Calculated properties

tetragonal IrRh₂Sn (I4/mmm), +1.2% uniaxial strain along [001] / MS2 / average DOS within approximately ±0.2 eV of the Fermi level: 1.089 states/eV per atom / Fermi-surface average of vF: 2.384 10⁵ m/s